Compound & Space group & Case & Theory & Remark & Result \\
\hline
rutile SnO$_{2}$ & P4$_{2}$/mnm, No. 136 & $\mathrm{V_{O}}$-$\mathrm{V_{O}}$ complex, charge-state-specific ground-state geometry & hybrid DFT (HSE06) & not checked against measurements & change in formation energy at a hydrostatic volume change of -1.5% (charge +2, Fermi level at the valence band top) 34 meV; change in formation energy at a hydrostatic volume change of +1.5% (charge +2, Fermi level at the valence band top) -56 meV; change in formation energy at -2% biaxial strain in the (001) plane (charge +2, Fermi level at the valence band top) 227 meV; change in formation energy at +2% biaxial strain in the (001) plane (charge +2, Fermi level at the valence band top) -358 meV; change in formation energy at -1% strain under uniaxial stress along [100] (charge +2, Fermi level at the valence band top) 21 meV; change in formation energy at +1% strain under uniaxial stress along [100] (charge +2, Fermi level at the valence band top) -40 meV \\
tetragonal (P42/nmc) ZrO$_{2}$ co-doped with 6.25 at.% Sc and 3.12 at.% Mo (cation basis) & - & zero pressure, one Zr$_{29}$Sc$_{2}$MoO$_{64}$ SQS & hybrid DFT (HSE06) & not checked against measurements & computed band gap (counting any defect levels) 3.9 eV \\
gaseous SnF(NH2) & - & name: amidofluorotin & ωB97M-V//ωB97X-D3(BJ) & not checked against measurements & vertical ionization energy 9.86 eV; adiabatic ionization energy 9.06 eV; vertical electron affinity 0.22 eV; adiabatic electron affinity 0.54 eV; anion vertical detachment energy 1.06 eV \\
RhCl2 adsorbed on Rh(111) & - & - & rev-vdW-DF2 & - & net Bader charge on the adsorbate -0.49 e; work function change on adsorption (one adsorbate per 1.01 nm²) -0.18 eV; highest harmonic wavenumber of the adsorbate 279 cm-1 \\
α-quartz SiO2 & P3221 & interstitial K, in its lowest form at each charge & DFT (r2SCAN) & a doubtful state; depends on the cell's size; not checked against measurements & lowest principal value of the elastic dipole (positive if it expands the crystal) (charge -1, Fermi level at the valence band top) 7.2 eV; middle principal value of the elastic dipole (positive if it expands the crystal) (charge -1, Fermi level at the valence band top) 11.0 eV; highest principal value of the elastic dipole (positive if it expands the crystal) (charge -1, Fermi level at the valence band top) 20.8 eV \\
Cu–Ir pair (neutral atoms, isolated) & - & lowest-lying state found, measured from the free-atom dissociation limit & scalar-relativistic PBE0 & not checked against measurements & interaction energy (0.8 Å apart) 434.3 eV; interaction energy (0.9 Å apart) 257.1 eV \\
Cl–Fe pair (neutral atoms, isolated) & - & projectile: Cl, target: Fe at rest, energy: lab frame, scattering: classical, potential: repulsive part, state: lowest found & scalar-relativistic r2SCAN & not checked against measurements & nuclear stopping cross section (at 163 eV) 231 eV Å²; nuclear stopping cross section (at 490 eV) 417 eV Å²; nuclear stopping cross section (at 1635 eV) 720 eV Å²; nuclear stopping cross section (at 4904 eV) 1010 eV Å² \\
Ir(111), with a quarter layer of O in fcc hollows (2×2) & - & Si atom (in ClSi; bonded to Cl, and to O and 2 Ir of the surface) of reacted SiH3Cl (split into ClSi (on Ir and O), 2 × H (on Ir) and OH (with O from the slab, with no bond to the surface)), coverage 0.98 per nm² & r2SCAN ΔSCF on r2SCAN+rVV10 geometries & not checked against measurements; other products may be lower & core-level Si 2p3/2 binding-energy shift (relative to Si bonded to 3 H and Cl in gaseous SiH3Cl, after adding the adsorbate-free surface's work function) -1.37 eV; initial-state part of the Si 2p3/2 shift (relative to Si bonded to 3 H and Cl in gaseous SiH3Cl, after adding the adsorbate-free surface's work function) 1.69 eV; final-state (screening) part of the Si 2p3/2 shift (relative to Si bonded to 3 H and Cl in gaseous SiH3Cl, after adding the adsorbate-free surface's work function) -3.06 eV \\